Calculated properties

Crystal; Case; Method; Remark; Result
amorphous indium-gallium oxide (1:2 In:Ga); "Ga atom (neighbours O at 1.89, 1.92, 1.97 and 2.13 Å; H at 1.68 Å; nearest metal Ga at 3.02 Å; 1.68 Å from the defect) at an O vacancy with one H 3.6 Å away (charge -1; as H on metal; the missing O was bonded to 1 In and 2 Ga; the metals nearest to the vacant site are In at 1.5 Å, Ga at 1.7 Å, In at 2.5 Å, Ga at 3.0 Å and Ga at 3.3 Å)"; LAK on r²SCAN geometries; "such values missed their lab check; a learned potential made the glass; metals trap two of the electrons, and in HSE06 such forms are almost never as stable as charge +1"; "⁷¹Ga C_Q -18.3 MHz; quadrupole asymmetry parameter η 0.76"
amorphous InGaZnO_x (In/Ga/Zn molar ratio 1/4/1); Ga atom (bonded to 5 O at 1.84 to 2.12 Å), quenched, defect-free, sample ID 8; HSE06 on r²SCAN geometries; "such values missed their lab check; a learned potential made the glass"; ⁷¹Ga C_Q 9.7 MHz
amorphous gallium-zinc oxide (5:1 Ga:Zn); "Ga atom (bonded to 4 O; to 5 O without the defect; 3.74 Å from the defect) at an O vacancy holding one H (charge +1; as H on metal; the missing O was bonded to 3 Ga; nearest metals Ga at 1.8 Å, Ga at 2.3 Å, Ga at 3.1 Å, Zn at 3.1 Å and Ga at 3.5 Å)"; HSE06 on r²SCAN geometries; "such values missed their lab check; a learned potential made the glass"; ⁷¹Ga C_Q 23.5 MHz
amorphous In-Ga oxide (In:Ga = 1:5); "Ga atom (bonded to 4 O; 3.87 Å from the defect) (the higher in coupling of 2 such) at an O vacancy (charge +2; the missing O was bonded to 3 Ga; nearest metals Ga at 1.8 Å, Ga at 1.9 Å, Ga at 3.3 Å, Ga at 3.5 Å and Ga at 3.6 Å)"; r2SCAN meta-GGA; "such values missed their lab check; a learned potential made the glass; includes a lasting rearrangement of the glass"; "⁷¹Ga C_Q -9.0 MHz; quadrupole asymmetry parameter η 0.83"
amorphous gallium-zinc oxide (1:1 Ga:Zn); "Ga atom (bonded to 4 O; 2.79 Å from the defect) at an O vacancy (charge +2; the missing O was bonded to 1 Ga and 2 Zn; nearest metals Zn at 2.5 Å, Zn at 2.5 Å, Ga at 2.8 Å, Ga at 3.1 Å and Ga at 3.4 Å)"; LAK on r²SCAN geometries; "such values missed their lab check; a learned potential made the glass; includes a lasting rearrangement of the glass"; ⁷¹Ga C_Q -19.3 MHz
amorphous gallium-zinc oxide (2:1 Ga:Zn); "Ga atom (bonded to 5 O; 3.42 Å from the defect) at an O vacancy holding two H (charge 0; as two H on metals; the missing O was bonded to 2 Ga and 2 Zn; nearest metals Ga at 2.2 Å, Ga at 2.4 Å, Zn at 2.5 Å, Zn at 2.6 Å and Ga at 3.6 Å)"; HSE06 on r²SCAN geometries; "such values missed their lab check; a learned potential made the glass"; ⁷¹Ga C_Q -14.9 MHz
amorphous In-Ga-Zn oxide (In:Ga:Zn = 3:2:1); "Ga atom (bonded to 4 O; 2.64 Å from the defect) at interstitial H (charge -1; as a hydroxyl; nearest metals Ga at 2.6 Å, Ga at 2.6 Å, In at 2.6 Å, Ga at 2.6 Å and In at 2.7 Å)"; HSE06 on r²SCAN geometries; "such values missed their lab check; a learned potential made the glass; it may ionize in a larger cell; metals trap two of the electrons, and in HSE06 such forms are almost never as stable as charge +1"; ⁷¹Ga C_Q -24.4 MHz
glassy Ga2O3; Ga atom (bonded to 5 O at 1.87 to 2.25 Å), quenched, defect-free, sample ID 5; HSE06 on r²SCAN geometries; "such values missed their lab check; a learned potential made the glass"; ⁷¹Ga C_Q -15.8 MHz
amorphous InGaZnO_x (In/Ga/Zn molar ratio 1/3/2); Ga atom (bonded to 4 O at 1.82 to 1.91 Å), quenched, defect-free, sample ID 6; r2SCAN meta-GGA; "such values missed their lab check; a learned potential made the glass"; "⁷¹Ga C_Q 17.2 MHz; quadrupole asymmetry parameter η 0.32"
amorphous InGaZnO_x (In/Ga/Zn molar ratio 10/1/1); "Ga atom (with a share of the trapped electrons; neighbours O at 1.88, 1.89 and 1.89 Å; nearest metal In at 2.75 Å; 1.5 Å from the defect) at an O vacancy (charge 0; the missing O was bonded to 2 In and 1 Ga; nearest metals Ga at 1.5 Å, In at 1.6 Å, In at 2.3 Å, In at 3.2 Å and In at 3.5 Å)"; HSE06 on r²SCAN geometries; "such values missed their lab check; a learned potential made the glass"; "⁷¹Ga C_Q -8.7 MHz; quadrupole asymmetry parameter η 0.70"
amorphous Ga-Zn oxide (Ga:Zn = 1:5); "Ga atom (bonded to 4 O; 3.25 Å from the defect) at interstitial H (charge -1; as H on metal; nearest metals Zn at 1.6 Å, Zn at 1.7 Å, Zn at 2.8 Å, Zn at 3.1 Å and Zn at 3.2 Å)"; LAK on r²SCAN geometries; "such values missed their lab check; a learned potential made the glass; usually not the lowest form at this charge; includes a lasting rearrangement of the glass"; ⁷¹Ga C_Q -13.5 MHz
amorphous In-Ga oxide (In:Ga = 2:1); "Ga atom (neighbours O at 1.83, 1.86 and 1.91 Å; H at 1.53 Å; nearest metal In at 3.01 Å; 1.53 Å from the defect) at an O vacancy holding two H (charge 0; as two H on metals; the missing O was bonded to 2 In and 2 Ga; nearest metals In at 1.9 Å, Ga at 2.1 Å, In at 2.1 Å, Ga at 2.9 Å and Ga at 3.4 Å)"; HSE06 on r²SCAN geometries; "such values missed their lab check; a learned potential made the glass; includes a lasting rearrangement of the glass"; "⁷¹Ga C_Q 24.0 MHz; quadrupole asymmetry parameter η 0.59"
glassy InGaZnO4; "Ga atom (bonded to 4 O; to 5 O without the defect; 2.60 Å from the defect) at an O vacancy with one H 2.3 Å away (charge -1; as H on metal; the missing O was bonded to 1 In and 2 Ga; the metals nearest to the vacant site are Ga at 1.5 Å, Zn at 1.6 Å, Zn at 2.3 Å, Ga at 2.5 Å and Ga at 3.0 Å)"; LAK on r²SCAN geometries; "such values missed their lab check; a learned potential made the glass; metals trap two of the electrons, and in HSE06 such forms are almost never as stable as charge +1"; ⁷¹Ga C_Q 29.2 MHz
amorphous InGaZnO_x (In/Ga/Zn molar ratio 5/1/3); Ga atom (bonded to 4 O at 1.84 to 1.88 Å), quenched, defect-free, sample ID 5; HSE06 on r²SCAN geometries; "such values missed their lab check; a learned potential made the glass"; ⁷¹Ga C_Q 9.0 MHz
amorphous InGaZnO_x (In/Ga/Zn molar ratio 2/3/1); "Ga atom (bonded to 5 O; 3.75 Å from the defect) at an O vacancy (charge +2; the missing O was bonded to 1 In and 2 Ga; nearest metals In at 2.0 Å, Ga at 2.3 Å, Ga at 2.5 Å, Ga at 3.5 Å and Ga at 3.7 Å)"; LAK on r²SCAN geometries; "such values missed their lab check; a learned potential made the glass; includes a lasting rearrangement of the glass"; ⁷¹Ga C_Q 29.4 MHz
amorphous InGaZnO_x (In/Ga/Zn molar ratio 1/2/1); "Ga atom (with a share of the trapped electrons; neighbours O at 1.96, 1.98 and 2.01 Å; H at 1.76 Å; nearest metal Ga at 2.43 Å; 1.36 Å from the defect) at an O vacancy holding one H (charge -1; as H on metal; the missing O was bonded to 2 Ga and 1 Zn; nearest metals Ga at 1.4 Å, Ga at 2.1 Å, Zn at 2.6 Å, Ga at 2.9 Å and Ga at 3.1 Å)"; HSE06 on r²SCAN geometries; "such values missed their lab check; a learned potential made the glass; it may ionize in a larger cell; metals trap two of the electrons, and in HSE06 such forms are almost never as stable as charge +1"; "⁷¹Ga C_Q 14.8 MHz; quadrupole asymmetry parameter η 0.65"
amorphous InGaZnO_x (In/Ga/Zn molar ratio 4/1/1); "Ga atom (bonded to 4 O; 3.91 Å from the defect) at an O vacancy (charge +2; the missing O was bonded to 4 In; nearest metals In at 2.2 Å, In at 2.5 Å, In at 2.5 Å, In at 2.6 Å and In at 3.1 Å)"; LAK on r²SCAN geometries; "such values missed their lab check; a learned potential made the glass"; ⁷¹Ga C_Q -8.5 MHz
amorphous InGaZnO_x (In/Ga/Zn molar ratio 3/1/2); "Ga atom (bonded to 4 O; to 5 O without the defect; 2.28 Å from the defect) at an O vacancy (charge +2; the missing O was bonded to 1 In, 2 Ga and 1 Zn; nearest metals Zn at 2.2 Å, Ga at 2.3 Å, Ga at 2.4 Å, In at 2.5 Å and Zn at 3.4 Å)"; r2SCAN meta-GGA; "such values missed their lab check; a learned potential made the glass"; "⁷¹Ga C_Q 14.1 MHz; quadrupole asymmetry parameter η 0.84"
amorphous indium-gallium oxide (1:1 In:Ga); "Ga atom (bonded to 6 O; to 5 O without the defect; 3.49 Å from the defect) at interstitial H (charge -1; as a hydroxyl; nearest metals Ga at 2.4 Å, In at 2.7 Å, In at 2.8 Å, Ga at 3.0 Å and Ga at 3.1 Å)"; r2SCAN meta-GGA; "such values missed their lab check; a learned potential made the glass; it may ionize in a larger cell; metals trap two of the electrons, and in HSE06 such forms are almost never as stable as charge +1"; "⁷¹Ga C_Q -23.4 MHz; quadrupole asymmetry parameter η 0.34"